Computed values

* clean (110) surface of molybdenum, surface Mo atom (bonded to 10 Mo, and to 2 F of the adsorbate; 0.1 Å above the adsorbate-free surface's top heavy atom) beside reacted F2 (split into 2 × F (on Mo)), adsorbed at a surface density of 0.89 × 10¹⁴ per cm²: r²SCAN ΔSCF on r²SCAN+rVV10 geometries (remark: its lab check passed, but had no case like this; other products may be lower) BE(Mo 3d5/2) relative to the Fermi edge with single-line experimental calibration 228.02 eV, Mo 3d5/2 chemical shift referenced to the substrate's own Mo 3d5/2 line 0.13 eV, initial-state contribution to the Mo 3d5/2 core-level shift relative to the substrate peak 0.31 eV, Mo 3d5/2 final-state shift vs. the substrate line -0.18 eV